First-principles data

Crystal; Symmetry; Functional; Result
tetragonal Zn4CuPt5; P4/mmm; r²SCAN; "PDOS(EF) of platinum 5d orbitals per eV per atom of Pt 0.23; PDOS(EF) of copper 3d orbitals per eV per atom of Cu 0.21; PDOS(EF) of zinc 3d orbitals per eV per atom of Zn 0.009"
BaNiIrAs2; I-4m2; r²SCAN; "PDOS(EF) of barium 5d orbitals per eV per atom of Ba 0.59; PDOS(EF) of nickel 3d orbitals per eV per atom of Ni 0.58; PDOS(EF) of iridium 5d orbitals per eV per atom of Ir 0.75; PDOS(EF) of arsenic 4s orbitals per eV per atom of As 0.034; PDOS(EF) of arsenic 4p orbitals per eV per atom of As 0.45"
rhombohedral ZnAu2CuSc4; R-3m; r²SCAN; "PDOS(EF) of scandium 3d orbitals per eV per atom of Sc 0.76; PDOS(EF) of copper 3d orbitals per eV per atom of Cu 0.088; PDOS(EF) of gold 5d orbitals per eV per atom of Au 0.094; PDOS(EF) of zinc 3d orbitals per eV per atom of Zn 0.011"
NbV2Mo6; P-1; r²SCAN; "PDOS(EF) of niobium 4d orbitals per eV per atom of Nb 0.36; PDOS(EF) of vanadium 3d orbitals per eV per atom of V 0.66; PDOS(EF) of molybdenum 4d orbitals per eV per atom of Mo 0.38"
monoclinic Ga4Eu3Ge6; C2/m; r²SCAN; "PDOS(EF) of europium 5d orbitals per eV per atom of Eu 0.13; PDOS(EF) of europium 4f orbitals per eV per atom of Eu 0.37; PDOS(EF) of gallium 4s orbitals per eV per atom of Ga 0.022; PDOS(EF) of gallium 4p orbitals per eV per atom of Ga 0.060; PDOS(EF) of germanium 4s orbitals per eV per atom of Ge 0.021; PDOS(EF) of germanium 4p orbitals per eV per atom of Ge 0.11"
orthorhombic CuRh4Ta3; Pmma; r²SCAN; "PDOS(EF) of tantalum 5d orbitals per eV per atom of Ta 0.78; PDOS(EF) of rhodium 4d orbitals per eV per atom of Rh 0.40; PDOS(EF) of copper 3d orbitals per eV per atom of Cu 0.13"
hexagonal GaSc4C2Sb; P-6m2; r²SCAN; "PDOS(EF) of scandium 3d orbitals per eV per atom of Sc 0.23; PDOS(EF) of gallium 4s orbitals per eV per atom of Ga 0.045; PDOS(EF) of gallium 4p orbitals per eV per atom of Ga 0.32; PDOS(EF) of carbon 2p orbitals per eV per atom of C 0.017; PDOS(EF) of antimony 5s orbitals per eV per atom of Sb 0.015; PDOS(EF) of antimony 5p orbitals per eV per atom of Sb 0.31"
orthorhombic Al2GaFe3; Pmmm; r²SCAN; "PDOS(EF) of iron 3d orbitals per eV per atom of Fe 0.34; PDOS(EF) of gallium 4s orbitals per eV per atom of Ga 0.010; PDOS(EF) of gallium 4p orbitals per eV per atom of Ga 0.056; PDOS(EF) of aluminum 3p orbitals per eV per atom of Al 0.065"